Computed values

## MnAu2Zn3 [Cmmm, no. 65]
r2SCAN results
E_form: -0.21 eV/atom

## Co4Zn9 [I-43m]
r2SCAN results
E_form: -0.05 eV/atom

## CaAgSi [Imm2, no. 44]
r2SCAN results
E_form: -0.44 eV/atom

## NdPS [Pnma, no. 62]
r2SCAN results
E_form: -1.81 eV/atom